Calculated properties

compound & symmetry & system & theory & remark & result & lab value \\
\hline
LaPtO4 & P-1 & on the lattice of LaNiO4 & HSE06 & doubtful: the run may have ended in a false, metastable or unconverged electronic or spin state & DOS within ~0.2 eV of E_F 0.317 states/eV per atom & - \\
Cu2InGaSe2Te2 & C2 & +3% biaxial strain in the (001) plane, other dimensions held & r2SCAN+rVV10 & - & theoretical bandgap 0.2 eV & - \\
ScMnCo4 & F-43m, No. 216 & - & HSE06 & - & magnetic moment 1.7 μB/atom & - \\
Ca2CdSeO6 & R3 & on the lattice of Ca2CdTeO6 & r2SCAN+D3(BJ)-ATM & - & minimum optical phonon frequency ω_min at the Γ point (imaginary modes negative) 108.8 cm⁻¹; one-third of the trace of the high-frequency dielectric tensor 4.207; orientationally averaged refractive index in the long-wavelength limit 2.051 & - \\
BeO & Pm-3n & - & PBE0 & - & theoretical bandgap 7.8 eV & BeO (wurtzite, P63mc): band gap = 10.5 eV (approximate value) \\
Si5C & P3m1, No. 156 & biaxially strained by -1.6% in the (0001) plane & LDA & - & DOS within ~0.2 eV of E_F 0.168 states/eV per atom; E_strain 5.213 meV per atom; average in-plane stress (tensile positive) -2.880 GPa & - \\
Tl2MnSnSe4 & I-42m & - & CAM-B3LYP & doubtful: the result may have an error that comes from the set-up or the analysis & largest single-site spin moment (m_max) 4.569 Bohr magnetons & - \\
ordered LiSr0.5Ca0.5Sb & P-3m1, No. 164 & - & HSE06 & - & theoretical bandgap 1.0 eV & - \\
CsRbTe & P4/nmm, No. 129 & +3% biaxial strain in (001), no Poisson relaxation & r2SCAN & - & E_strain 7.845 meV per atom; average in-plane stress (tensile positive) 0.706 GPa & - \\
AgSnI3 & P1, No. 1 & - & WC & doubtful & hole conductivity effective mass (directional harmonic mean) 0.388 mₑ & - \\
ordered Ca4Sn0.5Ge0.5P & I4/mmm, No. 139 & pressurized to 1 GPa & LDA & without LO-TO splitting & highest Γ-point phonon frequency 234 cm⁻¹ & - \\
NbW4RuC6 & P-6m2, No. 187 & - & r2SCAN & - & theoretical bandgap 0.0 eV & - \\
AgPSe & Pnma, No. 62 & - & PET-OMAD-S (machine-learned potential) & - & minimum optical phonon frequency ω_min at the Γ point (imaginary modes negative) 17.83 cm⁻¹ & - \\
Cu2HgSnSe2Te2 & Fmm2, No. 42 & - & PBEsol & - & DOS within ~0.2 eV of E_F 0.107 states/eV per atom; Voigt–Reuss–Hill shear modulus 19.64 GPa; polycrystalline Young's modulus (Hill) 52.78 GPa; ν (Hill average) 0.344; longitudinal wave speed c_L in a polycrystal 3.517 km/s; transverse sound velocity v_t of the polycrystalline aggregate 1.716 km/s & - \\
Bi2SbAsSe2Te4 & Pm, No. 6 & - & HSE06+D3(BJ) & - & mean atomic volume 29 Å³ per atom & - \\
VPdSi2 & P4/mmm, No. 123 & - & r2SCAN & - & E_f -0.2 eV per atom & - \\
Mg2Al2Se5 & P-3m1, No. 164 & - & r2SCAN+D3(BJ) & - & E_f -1.2 eV per atom & - \\
La2PtO2 & I4/mmm, No. 139 & - & PBEsol & without LO-TO splitting & highest Γ-point phonon frequency 465 cm⁻¹ & - \\
Ta3Ru & Pm-3n, No. 223 & - & r2SCAN+SOC & - & DOS within ~0.2 eV of E_F 0.582 states/eV per atom; relative total energy (P4/mmm phase taken as zero) 19.45 meV per atom & - \\
Mn2GaGe & Fm-3m, No. 225 & - & PBEsol+SOC & - & magnetic moment 1.4 μB/atom & - \\
ordered Sr0.5Ca0.5I2 & P2/m, No. 10 & biaxially strained by -1% in the (100) plane & rVV10 & - & E_strain 0.809 meV per atom; average in-plane stress (tensile positive) -0.309 GPa & - \\
ZrNb2CN2 & I4/mmm, No. 139 & - & r2SCAN & - & (ρλ)_c 21.14 10⁻¹⁶ Ω m² & - \\
Al4NAs3 & Amm2 & +3% biaxial strain in the (010) plane & r2SCAN-L & doubtful: the average over energy may be far from the value at the Fermi level itself, and can even change the other way & DOS within ~0.2 eV of E_F 0.099 states/eV per atom & - \\
cadmium oxide & I4/m, No. 87 & uniaxial ε_[100] = +3.6%, ε_⊥ = 0 & PBEsol & - & E_strain 8.553 meV per atom; applied uniaxial stress (σ > 0 for tension) 3.982 GPa & - \\